Formula & Symmetry & Case & Method & Cell volume per atom [Å^3/atom] \\
\hline
ScInAl2N4 & C2/m & - & AM05 & 10.1 \\
SrCaS$_2$ & No. 123 & -1.5% biaxial strain in the (001) plane & r2SCAN & 24.9 \\
MgPd$_2$Ag & No. 123 & - & HSE12s & 16.0 \\
TiZr$_2$Si$_2$ & No. 127 & - & PET-MAD-S 1.6 (machine-learned potential) & 17.7 \\
TaPt$_2$SSe$_5$ & No. 156 & +1.6% biaxial strain in the (0001) plane & rVV10 & 22.4 \\
LiCaRuGa$_3$ & No. 160 & - & r²SCAN+SOC & 17.5 \\
V$_4$InGa & No. 12 & - & optB88-vdW & 15.2 \\
Sn$_2$GeSi & No. 5 & - & PBEsol & 27.4 \\